ErCo4B4 (P42/nmc): theory against experiment

Lattice constant a
- calculated, DFT (PBE): 4.991 Å
- expt.: 5.016 Å (298 K)

Lattice constant c
- calculated, DFT (PBE): 6.947 Å
- expt.: 6.989 Å (298 K)